1. CaGa2Al2 (Imm2): DFT (PBE) formation enthalpy -0.3 eV/atom